CdCu2SSe3Si [#8], +1.6% uniaxial deformation along [100] by r²SCAN (remark: without LO-TO splitting) -> top optical phonon 456 cm⁻¹
Ba2Hg [#139] by MACE-MPA-0 (machine-learned potential) (remark: without LO-TO splitting) -> top optical phonon 86 cm⁻¹
La4N2Se3 [#15] by rev-vdW-DF2 (remark: doubtful: it includes the strain energy of another functional's geometry) -> energy of formation -2.0 eV per atom
GaO4Ta [#12] by GGA-PBEsol -> bulk modulus 189 GPa
BaCd2K2O4 [#12] by HSE -> theoretical smallest direct gap 2.773 eV
CoInSc2 [#123] by PET-OMat-S (machine-learned potential) -> shear modulus (Hill average) 45.08 GPa, Young's modulus (Hill average) 115.0 GPa, elastic constant C11 143.8 GPa, elastic constant C12 53.85 GPa, elastic constant C13 61.82 GPa, elastic constant C33 126.9 GPa
Sr3CaO4 [P-43m] by GGA-PBEsol -> mean electronic relative permittivity 3.422, long-wavelength refractive index (mean over directions) 1.850, birefringence (extraordinary less ordinary index) 0.000
Fe3Ga [#71], +2% [010] uniaxial strain, lateral dimensions fixed by r²SCAN -> net moment 1.9 μB per atom